Al1 B4 N5 in I-4 (under uniaxial strain of -3% in the [001] direction) was studied in DD-r2SCANH, where its theoretical bandgap energy equals 5.84 eV.
Within RS-DDH, C6H8O5 in P2/c (under 3 GPa pressure) is found to have a theoretical bandgap energy of 5.00 eV.
Within HSE06+D3(BJ), C9H4Cl3IO in P-1 (under 6 GPa pressure) is found to have a theoretical bandgap energy of 3.90 eV.
Within HSE03, Ni2 Se1 in Cmcm is found to have a theoretical bandgap energy of 0.00 eV.
Within HSE06, Ag2 Cu2 Ni3 in C2/m (remark: doubtful: it relaxed to a cell whose proportions differ from the given one's by over 8%) is found to have a theoretical bandgap energy of 0.00 eV.
Al6 Co5 in Immm was studied in HSE12s, where its theoretical bandgap energy equals 0.00 eV.
Within HSE06+D3(BJ), Se8 Sn3 Ta1 in P-3m1 is found to have a theoretical bandgap energy of 0.00 eV.
Al3 Co4 Si1 in P4/mmm was studied in optPBE-vdW, where its theoretical bandgap energy equals 0.00 eV.
B1 Ge1 Ni4 in P4/mmm was studied in WC, where its theoretical bandgap energy equals 0.00 eV.
In the lab, unstrained NbO (NaCl type, Pm-3m) shows a band gap of 0 eV (a metal, no gap). Within r²SCAN, NbO in Pm-3m (+6.75% shear strain between [001] and [110]) is found to have a theoretical bandgap energy of 0.00 eV.
Within HSE06, Au1 Pb1 Pd1 Zr1 in F-43m is found to have a theoretical bandgap energy of 0.00 eV.
NiAs-type chromous sulfide in P63/mmc (in the unit cell of TiS) was studied in LAK, where its theoretical bandgap energy equals 0.00 eV.
CS2 (carbon bisulfide) in Cmce (under 0.5 GPa pressure) was studied in HSE06+D3, where its theoretical bandgap energy equals 4.02 eV.
Fe1 Mn1 Pt1 Ti1 in Pmmm was studied in PBEsol+DMFT, where its theoretical bandgap energy equals 0.00 eV.
Within PBEsol+D3, C12H4I4O2S4 in P-1 (at 3 GPa) is found to have a theoretical bandgap energy of 0.00 eV.
VCrO2 in R-3m (spins 120° spiral) was studied in PBEsol, where its theoretical bandgap energy equals 0.00 eV.